DFT results

Compound, Space group, System, Functional, Surface energy [J/m2]
Co5Pd, P-3m1, "(10-10) surface, 4.4 Å film", r2SCAN, 2.23